Q: What does LAK on r2SCAN geometries give for an O atom (bonded to 2 In and 1 Zn; 2.02 Å from the defect) at interstitial H (charge +1; as a hydroxyl; nearest metals Zn at 2.4 Å, Zn at 2.4 Å, Zn at 2.4 Å, Ga at 2.4 Å and In at 2.7 Å) in InGaZnO4 (amorphous, low density, 5.53 g/cm³) (remark: such values missed their lab check; a learned potential made the glass)?
A: The ¹⁷O QCC (C_Q) is 3.95 MHz.